DFT results

According to DFT-r2SCAN, LiSi2N3 (Cmc21, no. 36) has a volume of 9.7 Å³/atom.
At the r²SCAN+rVV10 level, RbCrTe2 (R-3m, no. 166) (elements: metals) shows an energy of the cheapest swap of two unlike atoms of 2.77 eV.
According to LAK, Ba24Ca24Mg23Si3P46 (Cm, no. 8) has a volume of 26.9 Å³/atom.
At the DFT-r2SCAN level, Cs2La4IrSi11 (P-6m2, no. 187) shows a bulk modulus of 61 GPa.
At the r²SCAN+rVV10 level, HgIn4As4Se (R3m) shows a density of 6.08 g/cm³, an energy above competing phases of 10 meV/atom and a cohesive energy of 2.96 eV/atom.
According to DFT-r2SCAN, Mg9In2N8 (C2, no. 5) has a net magnetic moment of 0.00 μB/atom.
According to DFT-r2SCAN, Y2PdGa(111) surface (P21/m, no. 11) has a work function of 3.46 eV.
At the DFT-r2SCAN level, PdTeO4(111) surface (Cmmm, no. 65) shows a work function of 6.23 eV.
According to r²SCAN+U, scaled to measurement, Mg27Te16Se7S4 (F-43m, no. 216) has an energy of Mn²⁺'s emission from r2SCAN+U of 2.66 eV.
According to DFT-r2SCAN, the (131) surface of YAu3 (Cmcm) has a work function of 4.05 eV.
According to DFT-HSE06, Ag2HgSiO4 (Fmm2) has a computed least direct gap of 1.51 eV.
At the DFT-r2SCAN level, Sc8As4S3 (C2/m, no. 12) shows a formation energy of -1.69 eV/atom.
According to HSE06, as a correction to r²SCAN, CsLaTh2O6(010) surface (P21/m, no. 11) (atoms: as cut) has an ionisation energy by HSE06 of 5.07 eV and an electron affinity by HSE06 of 0.61 eV.
According to r²SCAN+rVV10, Sr2Pb4(OH)2S5 (R-3m, no. 166) has a volume of 21.8 Å³/atom.
At the B3LYP level, CaCd11Zn11BeO24 (P1) shows a formation energy of -1.49 eV/atom.
At the DFT-r2SCAN level, La3Sb2Se3 (P4/nmm) (no spin) shows a density of 6.48 g/cm³, a cohesive energy of 4.94 eV/atom and a states at Fermi level of 0.272 per eV per atom.
At the DFT (LDA) level, Zr4MoGe3(301) surface (I4/mcm, no. 140) shows a surface energy of 2.19 J/m2.
At the DFT-r2SCAN level, LiPt2Al(331) surface (Fm-3m, no. 225) shows a surface energy of 1.53 J/m2.
At the DFT-r2SCAN level, Sc4Ti2C4NBr (P-3m1) shows a density of 4.46 g/cm³, an energy above competing phases of 99 meV/atom, a cohesive energy of 6.29 eV/atom and a states at Fermi level of 0.04 per eV per atom.
According to DFT-r2SCAN, Ba4Hf3O10 (I4/mmm, no. 139) has a mean surface energy of the equilibrium shape of 0.89 J/m², a share of the equilibrium shape on its main form of face of 50 %, a flatness of the equilibrium shape of 1.88, an elongation of the equilibrium shape of 1, a sphericity of the equilibrium shape of 0.82 and a formation energy of a 5 nm particle of -3.434 eV per atom.
According to r²SCAN+rVV10, Li2RhSb (F-43m, no. 216) has a shear modulus of 37 GPa and a Young's modulus of 99 GPa.
At the r²SCAN+rVV10 level, HfW2O2Se4(0001) surface (P-3m1, no. 164) shows an ionization energy of 5.33 eV.
According to r²SCAN+rVV10, Sn(SO4)F2 (P21/c, no. 14) has a net magnetic moment of 0.00 μB/atom.
At the r²SCAN+U level, HoMnO3(100) surface (Pnma, no. 62) shows an adsorption energy of H2O on a metal or metalloid ion of -1.89 eV, an adsorption energy of CO on a metal or metalloid ion of -0.54 eV and an adsorption energy of CO on a metal or metalloid ion less that of H2O of 1.35 eV.